Calculated properties

GaB2N3 (R32), on the lattice of AlB2N3 by r2SCAN+D3(BJ) → mean nearest-neighbor separation 1.525 angstrom, avg. NN distance at the Ga site (3 neighbors) 1.735 angstrom
orthorhombic O2V (Imma, no. 74) by GGA-PBEsol → net magnetic moment μ 0.33 μ_B/atom